Q: What does DFT (r2SCAN) give for an Ag_Al center in nickel monoaluminide (space group Pm-3m, no. 221) (remark: not checked against measurements)?
A: The formation energy relative to the most stable Ag site in the extreme Ni-rich limit, where a native defect has zero formation energy is 0.00 eV, the formation energy relative to the most stable Ag site in the extreme Al-rich limit, where a native defect has zero formation energy is 0.92 eV and the ΔE_f relative to the most stable Ag site (midpoint chemical potentials) is 0.00 eV.

Task: estimate the r2SCAN-D4/SMD//B3LYP-D4 with 12 explicit outer waters result for the aqueous half-reaction [RuO(H2O)5]²⁺ + e⁻ ⇌ [Ru(OH)2(H2O)4]⁺ (remark: the method's mean absolute error on like measurements is 0.30 V).
Answer: standard redox potential (vs. SHE) 0.62 V

Q: What does DFT (r2SCAN) give for PdTa (space group P4/nmm, no. 129)?
A: The length of lattice vector a is 3.288 angstrom and the cell length c is 6.069 angstrom.

Q: What does r2SCAN-D4//ωB97X-D3(BJ) give for the gas-phase dissociative electron attachment e⁻ + SnMe2(OMe)2 → SnMe(OMe)2 + CH3⁻ (remark: not checked against measurements)?
A: The 0 K thermochemical limit for the reaction is 2.68 eV.

Q: What does RPBE-D3//r2SCAN+rVV10 give for pyridine adsorbed on fluorinated wurtzite ZnO(10-10), with 11.9 F per nm² (coverage 0.75 per nm², intact) (remark: not checked against measurements; the surface is metastable, as it has a lower form; a bond of the surface opens)?
A: The energy of adsorption, negative when adsorption is favorable is -1.39 eV.

Q: What does r2SCAN+rVV10 give for the reaction SiH3CH3(g) → SiH2CH3* + H* (dissociative adsorption) at the two atoms of one dimer (bare Si and bare Si) on clean strained-Si (001) surface (2×1, +1.5% in-plane strain) (2.44 nm² slab cell)?
A: The R(Si-Si) in the transition-state geometry, new bond is 2.84 angstrom, the d(H–Si) at the TS (bond formed) is 1.60 angstrom, the TS bond length of the Si–H bond that is cleaved is 1.73 angstrom and the lower bound on the imaginary mode frequency at the first-order saddle point is 142 cm-1.

Task: estimate the r2SCAN+rVV10 result for monolayer PtSe2 on monolayer SnS2 (parallel, AbC AbC → AbC BcA sliding) (anion positions in capital letters, lowest plane first, strained to remove the lattice mismatch) (remark: not checked against measurements).
Answer: sliding barrier (out of AbC BcA stacking) 22.60 meV per unit cell, sliding barrier per area (out of AbC BcA stacking) 1.936 meV/Å², sliding barrier (out of AbC AbC stacking) 15.52 meV per unit cell and peak interlayer shear stress (out of AbC BcA stacking) 427 MPa

Task: estimate the scalar-relativistic ωB97M-V result for a neutral Ar atom interacting with a neutral Fe atom in vacuum (energies in the center-of-mass system, collision at zero impact parameter, lowest state found) (remark: not checked against measurements).
Answer: closest-approach distance at 1000 eV 0.4837 angstrom and closest-approach distance at 3000 eV 0.3242 angstrom

Task: estimate the r2SCAN+rVV10 result for atomic Cl/Ag(111), clean surface (θ = 0.87 nm⁻²).
Answer: net charge of the adsorbed species by Bader partitioning -0.56 e, adsorbate-induced work-function shift, Δφ 0.30 eV and absolute Hirshfeld spin moment of the adsorbate 0.00 μ_B

Q: What does LDA on r2SCAN geometries give for the I1 stacking fault on (0001) in BeO (space group P63mc) (under 3% compressive strain along the plane's normal, counting the work against that constant stress) (remark: not checked against measurements)?
A: The fault energy per unit area is 41.3 mJ/m².

Q: What does LC-ωPBE-D3(BJ)/SMD//B3LYP-D4 give for the aqueous cleavage of the Si-O bond of Si(OH)F2-OSiH3 (a cluster model of SiO2) by F⁻ with NH4⁺ (3 further explicit waters, etchant at 1 mol/L, its parts already together, associative path) (remark: this method missed its lab check; the vibrations don't confirm a saddle)?
A: The relative Gibbs energy of TS4 (Si-O bond breaking, 25 °C, separated reactants set to zero) is 37.8 kJ/mol.

Q: What does PBE0-D3(BJ)//ωB97X-D3(BJ) give for the gas-phase dissociative ionization e⁻ + SiF(NH2)3 → SiF(NH2)2⁺ + NH2 + 2 e⁻ (remark: not checked against measurements)?
A: The 0 K thermochemical limit for the reaction is 11.11 eV.